{"compound": "bixbyite In2O3", "space_group": "Ia-3", "system": "Mn on In's site, charge 0, spin 2, on the In site with 6 O at a mean 2.19 Å, about C2 symmetry, nucleus: In with 6 O at 2.10 to 2.23 Å, 3.87 Å from the atom with the most spin, mean of 2 alike", "method": "r²SCAN on HSE06 geometries", "net unpaired spin inside the atomic Voronoi polyhedron [electrons]": 0.002}
{"compound": "c-silicon", "system": "Fe in an interstitial position, charge 0, spin 1, about Td symmetry, nucleus: Si with 4 Si at 2.36 Å, 6.09 Å from the atom with the most spin, mean of 24 alike", "method": "r²SCAN on HSE06 geometries", "net unpaired spin inside the atomic Voronoi polyhedron [electrons]": -0.002}
{"compound": "4H-silicon carbide", "system": "F–O defect pair (F_C–Oᵢ), 4H polytype, charge 0, spin 1/2, on the quasi-cubic site of C, about Cs symmetry, nucleus: Si with 4 C at 1.88 to 1.92 Å, 2.85 Å from the atom with the most spin, mean of 2 alike", "method": "PBEsol on HSE06 geometries", "remark": "probably depends on the cell's size", "net unpaired spin inside the atomic Voronoi polyhedron [electrons]": 0.043}
{"compound": "β-silicon nitride", "system": "Ti in an interstitial position, charge +1, spin 3/2, about S6 symmetry, nucleus: Ti with 6 N at 2.43 Å, part of the defect and with the most spin", "method": "DD-PBE0 on HSE06 geometries", "net unpaired spin inside the atomic Voronoi polyhedron [electrons]": 2.379}